Simulation summary

crystal, space group, functional, excess of occupied over unoccupied states in the immediate vicinity of EF [%], DOS on the side of EF with fewer states [per eV per atom]
Ru₂KGe₂, I4/mmm, r2SCAN meta-GGA, 54, 0.37